Calculated properties

Task: estimate the HSE06 result for an O vacancy near the interface of orthorhombic Hf0.5Zr0.5O2(100) on amorphous Al2O3 (2.3 Å into the amorphous Al2O3 from interface 1, at a site bonded to 3 Al) (remark: one site in one model; shallow levels aren't counted; a lower structure may be missing).
Answer: stable charge state (EF at VBM of orthorhombic Hf0.5Zr0.5O2) 2 e and favored charge state at EF = EC of orthorhombic Hf0.5Zr0.5O2 0.00 e

Q: What does HISS give for an O vacancy with added N near the interface of orthorhombic Hf0.5Zr0.5O2(100) on amorphous SiO2 (0.7 Å into the orthorhombic Hf0.5Zr0.5O2 from interface 1) (remark: one site in one model; shallow levels aren't counted; the defect moves or rebonds away from this site; includes a wider rearrangement of the stack; a more oxidized form may be more stable; its depth differs with its charge)?
A: The stable charge state (EF at VBM of orthorhombic Hf0.5Zr0.5O2) is 5 e.